Computed values

Ti8Si5Ge3 [Cm, #8], P = 4 GPa; PBE; volume: 15 Å3/atom
WZrO5 [Pm, #6], under biaxial strain of -1.5% in the (100) plane; PBEsol; distance from O to its farthest first-shell neighbor: 2.169 Å; strain component in the direction normal to (100): 0.791 %
MoWSTe3 [P3m1, #156]; rVV10; lattice parameter a: 3.492 Å; lattice parameter c: 13.82 Å; calculated density: 7.904 g/cc; ⟨dNN⟩: 2.664 Å; smallest first-neighbour distance of tellurium: 2.744 Å; distance from Te to its farthest first-shell neighbor: 2.768 Å
rock-salt SnSb [Fm-3m, #225]; PBEsol (remark: without LO-TO splitting); highest phonon wavenumber at q = 0 (without LO–TO splitting): 83 cm-1
Bi2Lu2AsCl [P3m1, #156]; PET-MAD-S 1.6 (machine-learned potential) (remark: doubtful: it includes the strain energy of another functional's geometry); heat of formation: -0.7 eV/atom
In2PSb [R3m], at 2 GPa; PBEsol; ΔV/V0: -3.441 %
Al2GaAs3 [Cm, #8], Cm ordered phase, 44% dissimilar pairs; r2SCAN+D3(BJ) (remark: doubtful: it includes the strain energy of another functional's geometry); heat of formation: -0.5 eV/atom
MoW3GeSi7 [Cm, #8], under biaxial strain of +1.2% in the (001) plane; r2SCAN; theoretical VBM–CBM gap: 0.0 eV